{"formula": "Ca3CuGa2", "sg": "Pnma, #62", "xc": "r2SCAN meta-GGA", "worst-axis ρ0λ [×10⁻¹⁶ Ω m²]": 41.5}